Simulation summary

MACE-MPA-0 (machine-learned potential) run on body-centered tetragonal In (remark: doubtful) finished: Voigt–Reuss–Hill shear modulus = 3.20 GPa, Young's modulus (Voigt–Reuss–Hill average) = 9.27 GPa, c11 = 35.88 GPa, c12 = 23.69 GPa, c13 = 28.16 GPa, c33 = 31.10 GPa [lab value: shear modulus 3.73 GPa (face-centred tetragonal), Young's modulus 10.8 GPa (annealed), C11 44.5 GPa (single crystal, 293 K), C12 39.5 GPa (single crystal, 293 K), C13 41.51 GPa (tetragonal, single crystal, 300 K, adiabatic), C33 45.3 GPa (bct, single crystal, 300 K)]
PET-OMat-S (machine-learned potential) run on wurtzite ZnSe finished: Voigt–Reuss–Hill shear modulus = 26.74 GPa, Young's modulus (Voigt–Reuss–Hill average) = 69.18 GPa, c11 = 93.89 GPa, c12 = 42.40 GPa, c13 = 30.16 GPa, c33 = 108.9 GPa [lab value: ZnSe (F-43m): shear modulus 29.1 GPa; ZnSe (cubic, F-43m): Young's modulus 67.2 GPa]
PET-OMat-S (machine-learned potential) run on Ni4Co2FeMn in C2/m, #12 finished: Voigt–Reuss–Hill shear modulus = 87.43 GPa, Young's modulus (Voigt–Reuss–Hill average) = 226.3 GPa, VRH Poisson's ratio = 0.294, longitudinal sound speed in the polycrystalline material = 5.887 km/s, polycrystalline transverse sound velocity = 3.178 km/s, θD from the mean sound velocity = 473.3 K
PET-MAD-S 1.6+D3(BJ) (machine-learned potential) run on Cd2Be2S3Se in Pmm2 finished: Voigt–Reuss–Hill shear modulus = 28.45 GPa, Young's modulus (Voigt–Reuss–Hill average) = 75.63 GPa, VRH Poisson's ratio = 0.329, longitudinal sound speed in the polycrystalline material = 5.040 km/s, polycrystalline transverse sound velocity = 2.543 km/s, θD from the mean sound velocity = 314.2 K